Compound & Symmetry & Case & Theory & Remark & Result \\
\hline
TbInF$_{4}$ & Cm & - & DD-r2SCANH & 4f levels left out & DD-r²SCANH direct–fundamental gap difference E$_{g}$,dir − E$_{g}$ 0.31 eV \\
Rb$_{6}$MnInO$_{6}$ & P2$_{1}$ & - & r2SCAN+U & - & volume 21.3 Å³/atom \\
Sc$_{2}$ZrNb$_{2}$Sn$_{2}$H$_{8}$ & P4/mmm & - & r2SCAN meta-GGA & - & formation enthalpy -0.47 eV per atom \\
SrCuSF & P4/nmm & - & r2SCAN meta-GGA & - & ρ$_{calc}$ 5.01 g/cm³; energy above the convex hull of competing phases -17 meV/atom; cohesive energy of the solid 4.69 eV per atom \\
WMo$_{2}$Re & Fm$\bar{3}$m & (210)-oriented surface & r2SCAN meta-GGA & - & WF 4.05 eV \\
Ti$_{2}$Nb$_{2}$In & I4/mmm & - & r2SCAN meta-GGA & - & Allen-Dynes logarithmic average frequency ω$_{ln}$ calculated with the r2SCAN functional 16.6 meV; r2SCAN London penetration depth λ$_{L}$ in the clean limit 55 nm; ξ$_{clean}$ (r²SCAN) 132 nm; relative width of the superconducting gap distribution on the Fermi surface (r2SCAN functional) 65 %; electron–phonon coupling constant times mean square phonon energy in r2SCAN 226 meV² \\
CuTeCl$_{5}$ & P4/n & temperature: 300, bands: hse06, carriers: electrons, doping: 19 & perturbation theory (r2SCAN+U) & - & optical dielectric constant (AMSET input) 5.0 \\
Mg$_{3}$VS$_{4}$ & Pm$\bar{3}$m & (100)-oriented surface & r2SCAN+rVV10 & - & surface energy 0.71 J/m^2 \\
Be12SiB6 & Pmm2 & - & r2SCAN, from the optical spectrum & - & Drude plasma energy ħω_p 4.57 eV \\
Cu$_{3}$WO$_{6}$ & Pa$\bar{3}$ & temperature: 300 & Boltzmann equation in r2SCAN+U & - & r2SCAN+U average phonon linewidth-to-frequency ratio at 300 K 6.0 %; κ$_{C}$/(κ$_{P}$ + κ$_{C}$) at T = 300 K (r2SCAN+U phonon BTE) 32.77 % \\
RbNbS$_{2}$ & P$\bar{6}$m2 & - & r2SCAN+rVV10 & - & K$_{0}$ 79 GPa \\
InVO$_{4}$ & P2$_{1}$/m & - & r2SCAN+U & - & shear modulus G 52 GPa; modulus of elasticity in tension 136 GPa \\
Hf(SeO3)2 & R-3 & (0001) surface & r2SCAN+rVV10 & - & E$_{vac}$ − E$_{VBM}$ 6.00 eV \\
BiSb$_{3}$I$_{2}$ & C2/m & - & r2SCAN+rVV10 & without spin-orbit coupling & calculated E$_{gap}$ 0.00 eV \\
Co$_{6}$NiCuB$_{4}$ & Pm & (111)-oriented surface & r2SCAN meta-GGA & - & surface energy 2.61 J/m^2 \\
NaPrFeAlO$_{6}$ & P2$_{1}$/m & - & r2SCANh & 4f levels left out & calculated E$_{gap}$ 1.39 eV \\
CuSc$_{6}$N$_{4}$ & I4/mmm & (110)-oriented surface & r2SCAN meta-GGA & - & WF 2.92 eV \\
Cu$_{3}$Se$_{4}$ & P$\bar{3}$m1 & - & r2SCAN+rVV10 & - & ρ$_{calc}$ 6.01 g/cm³; energy above the convex hull of competing phases 102 meV/atom; cohesive energy of the solid 3.38 eV per atom; total density of states (TDOS) at E$_{F}$ 0.45 per eV per atom \\
CaGeTe$_{2}$ & R$\bar{3}$m & - & Boltzmann transport at a constant relaxation time (r2SCAN's bands fitted to HSE06's, with spin-orbit coupling) & - & inertial (conductivity) effective mass at 10²¹ holes/cm³ and 600 K 0.96 m0; thermoelectric power for 10²¹ holes/cm³ at 600 K assuming a constant relaxation time 92 μV/K; thermoelectric power factor (PF) anisotropy ratio, best/worst axis, with electron doping optimized for the best axis (T = 600 K) 1.4; p-type power factor anisotropy at 600 K (best-axis peak over worst-axis value at the same doping) 2.5; n-type Fermi surface complexity factor N$_{v}$*K* (10²¹ cm⁻³, 600 K) 7.2; hole complexity factor at 600 K and p = 10²¹ cm⁻³ 2.2 \\
LiZnGaGeP$_{2}$S$_{2}$ & P$\bar{4}$ & - & Slack's formula on r2SCAN's elastic constants & - & phonon thermal conductivity at T = 300 K (Slack model) 2.8 W m⁻¹ K⁻¹ \\
CuBe$_{4}$O$_{5}$ & P$\bar{4}$m2 & - & r2SCAN+U & - & calculated E$_{gap}$ 1.88 eV \\
ZrNbWO$_{6}$(AsO$_{4}$) & P4$_{2}$ & - & r2SCAN+rVV10 & - & calculated E$_{g}$ (direct) 2.19 eV \\
K2LiSbSe2S2 & Fmm2 & - & r2SCAN+rVV10 & - & calculated E$_{g}$ (direct) 2.07 eV \\
ZnBe$_{15}$O$_{16}$ & P3m1 & - & r2SCAN meta-GGA & - & formation enthalpy -2.85 eV per atom \\